First-principles data

Within PBEsol, Ru at the Mo(110)/TaN(0001) coincidence interface with N-terminated WC-type TaN (one solute per 1.05 nm² of interface, lattice-matched at 15:14 surface cells with a 0.4° twist, mismatch strain of 1.4% and -0.7% taken up by TaN) (remark: not checked against measurements; an idealized interface, with no sites tried inside the TaN) is found to have an energy change on moving the solute from a substitutional site in bulk Mo to the most stable segregation site of -0.64 eV.
Within DLPNO-CCSD(T)/CBS//B3LYP-D4 plus ωB97M-V/SMD solvation, the breaking of the Si-N bond in a cluster model of SiCN, SiF3-NHCH3, on reaction with HF2⁻ in the aqueous phase (plus 3 explicit H2O, etchant conc. 1 M, proceeding associatively on a path other than the lowest found) (remark: this method missed its lab check; ωB97M-V's Si-N barriers are far below those from measured etch rates) is found to have an effective activation Gibbs energy at 25 °C (maximum rise above the lowest preceding minimum, reactants included) of 59.9 kJ mol⁻¹.
The vacancy–S complex (VO–SO) in α-quartz SiO2 (charge +1, spin 1/2, about C1 symmetry, nucleus: O with 2 Si at 1.61 to 1.63 Å, 1.63 Å from the atom with the most spin) was studied in HSE06 (remark: this charge is never the stable one), where its isotropic hyperfine parameter a for ¹⁷O equals -35.8 MHz, its ¹⁷O anisotropic hfi parameter (A∥ − a)/2 equals -11.8 MHz, its eQV_zz/h at the ¹⁷O nucleus equals -4.83 MHz, its asymmetry parameter η equals 0.50, its Voronoi spin population of the atom equals 0.067 electrons and its l = 0 projected spin population in the atom's PAW sphere equals 0.004 electrons.
Within optB86b-vdW, AbC/BcA-stacked HfSSe over ZrS2 (Se, Hf and S planes from the bottom up) (site order bottom to top, uppercase = anion, coherently strained layers) (remark: not checked against measurements) is found to have a VB edge position relative to E_vac on the upper side of -5.841 eV and a vacuum-aligned CBM (top-side vacuum reference) of -5.420 eV.
Within harmonic transition-state theory on optB88-vdW//rev-vdW-DF2, the elementary step *Ti(CH3)Cl3 → *Ti(CH3)Cl2 + *Cl on the Si/Ti-terminated (131) facet of TiSi2 (C54 structure, a < b < c) (remark: the same calculation in rev-vdW-DF2 missed its lab check on barriers; the barrier may be too low, as DFT didn't follow the whole path; it probably has a faster way to split) is found to have a log₁₀ of the forward rate constant kf (s⁻¹) at 200 °C of 11.1, a log₁₀ of the forward rate constant kf (s⁻¹) at 300 °C of 11.4, a log₁₀ of the forward rate constant kf (s⁻¹) at 400 °C of 11.6, a log₁₀(k_−1/s⁻¹), reverse step, per site with θ = 1 for each reacting adsorbate, T = 300 °C of 1.4 and a log10 of the reactive sticking coefficient at 300 °C of 0.0.
An O atom (of a hydroxyl; neighbours Zn at 2.17 Å (which has 4 O), In at 2.20 Å (5 O), In at 2.34 Å (3 O); H at 1.009 Å; 1.01 Å from the defect) at interstitial H (charge -1; as a hydroxyl; nearest metals Zn at 2.2 Å, In at 2.4 Å, In at 2.5 Å, In at 2.7 Å and In at 3.1 Å) in a-InZnO (In:Zn = 5:1) was studied in LAK on r²SCAN geometries (remark: such values missed their lab check; a learned potential made the glass; the structure isn't a minimum in HSE06; it may ionize in a larger cell; metals trap two of the electrons, and in HSE06 such forms are almost never as stable as charge +1; includes a lasting rearrangement of the glass), where its nuclear quadrupole coupling constant C_Q of ¹⁷O equals -3.68 MHz and its electric field gradient asymmetry parameter equals 0.72.
Within rev-vdW-DF2, the reaction Hf(N(CH3)2)2(NH2)(Cp)* → Hf(N(CH3)2)2(Cp)* + NH2* on Hf/N-terminated HfN(100) (remark: this method missed its lab check) is found to have an energy barrier for the surface reaction from the adsorbed initial state of 0.87 eV.
Within r²SCAN ΔSCF on r²SCAN+rVV10 geometries, a C atom (in a molecule with no bond to the surface; bonded to 3 C and Ru; one of 2 alike) of intact adsorbed Ru(EtCp)2 on β-Si3N4 (0001) with surface densities of 6.0 nm⁻² for NH2 and 6.0 nm⁻² for NH (at a coverage of 0.67/nm²) (remark: not checked against measurements) is found to have a core-level C 1s binding-energy shift (relative to C bonded to 3 C and Ru in gaseous Ru(EtCp)2) of -0.86 eV, an initial-state part of the C 1s shift (relative to C bonded to 3 C and Ru in gaseous Ru(EtCp)2) of -0.14 eV and a final-state (screening) part of the C 1s shift (relative to C bonded to 3 C and Ru in gaseous Ru(EtCp)2) of -0.72 eV.
The Nb–Mg complex (NbHf–MgHf) in monoclinic HfO2 (P2_1/c) (minimum-energy configuration at every charge state) was studied in DD-r²SCAN (remark: the pair may not be bound; not checked against measurements), where its relaxation volume in charge state -3 with the Fermi level at the valence band maximum equals 7.6 Å^3 and its V_rel (q = -3, EF = CBM) equals 3.9 Å^3.
Within r2SCAN, an O atom (bonded to 1 Ga and 2 Zn; 3.58 Å from the defect) at interstitial H (charge -1; as H on metal; nearest metals Ga at 1.7 Å, Zn at 1.7 Å, Zn at 2.7 Å, Ga at 3.3 Å and Ga at 3.3 Å) in amorphous InGaZnO4 (remark: not checked against measurements; a learned potential made the glass; usually not the lowest form at this charge; includes a lasting rearrangement of the glass; without the cell's charged background, about 0.2 eV higher per unit of positive charge; with the core hole its sign may differ) is found to have an O 1s BE shift (initial state only) vs. mean O BE of the defect-free film of -0.22 eV and an initial-state ΔBE(O 1s) vs. the same atom without the defect of -0.04 eV.
An O atom (bonded to 3 Ga; 2.59 Å from the defect) at an O vacancy holding two H (charge +2; as one H on metal and a hydroxyl; the missing O was bonded to 1 In and 2 Ga; nearest metals Ga at 1.8 Å, Ga at 1.9 Å, In at 2.3 Å, Ga at 3.1 Å and Ga at 3.3 Å) in a-InGaO (In:Ga = 1:5) was studied in r2SCAN (remark: such values missed their lab check; a learned potential made the glass), where its nuclear quadrupole coupling constant C_Q of ¹⁷O equals 5.42 MHz and its electric field gradient asymmetry parameter equals 0.06.
The S–Li complex (SO–LiGa) in β-Ga2O3 (C2/m) (charge -1, spin 1/2, on the Ga site with 4 O at a mean 1.84 Å and the O site with 3 Ga at a mean 1.91 Å, about Cs symmetry, nucleus: Ga with 5 O at 1.94 to 2.13 Å and 1 S at 2.30 Å, 2.3 Å from the atom with the most spin, mean of 2 alike) was studied in PBEsol on HSE06 geometries (remark: this charge is never the stable one), where its ⁶⁹Ga quadrupolar coupling constant CQ equals -11.8 MHz and its Voronoi spin population of the atom equals -0.001 electrons.
Within rev-vdW-DF2, the reaction Mo(PhEt)2* → Mo(PhEt)* + PhEt* on Mo(321) precovered with 0.6 PhEt per nm² (1.67 nm² cell, PhEt: ethylbenzene) (remark: this method missed its lab check on clean surfaces' barriers; an adsorbate's ring lies on the surface, and has nearly left its metal) is found to have an energy barrier for the surface reaction from the adsorbed initial state of 0.40 eV.
The Li–B complex (LiMg–BMg) in MgO (Fm-3m) (minimum-energy configuration at every charge state) was studied in HSEsol (remark: the supercell may bias an open shell's anisotropy; not checked against measurements), where its lowest diagonal component of the elastic dipole tensor in its principal axes, for charge state -1 and a Fermi level at the valence band edge (positive if it swells the crystal) equals -3.3 eV, its intermediate principal value of the elastic dipole tensor (positive = expansive) for charge state -1, Fermi level at the VBM equals -1.3 eV and its largest elastic dipole eigenvalue at charge -1, Fermi energy at the valence-band maximum (positive if the lattice expands) equals 7.7 eV.
the reaction Ni(dmap)2(g) + 2 Al(CH3)3(g) + H2(g) → Ni(s) + 2 Al(dmap)(CH3)2(g) + 2 CH4(g) (dmap: 1-dimethylamino-2-propoxide) was studied in r²SCAN+rVV10//rev-vdW-DF2 (remark: this method missed its lab check, putting depositions too far uphill), where its electronic energy change of the reaction, ΔE equals -5.61 eV, its ΔG at 200 °C with each gas at 1 bar equals -5.14 eV, its ΔG at 300 °C with each gas at 1 bar equals -5.08 eV and its ΔG at 400 °C with each gas at 1 bar equals -5.02 eV.
Within ωB97X-D3(BJ), the transition state of the gas-phase oxidative addition Mo(EtCp)2 + H2O → MoH(EtCp)2(OH) (on the S = 1 surface) is found to have an imaginary-mode wavenumber (magnitude) of 877 cm^-1, a total Hirshfeld charge of the reactant 1 fragment of 0.35 e and a summed atomic spin populations Σρ_spin of the reactant 1 fragment of 1.69.